Formula & Symmetry & Method & Silicon site moment [μ_B] \\
\hline
Fe5Si & Cmmm & r2SCAN & -0.14 \\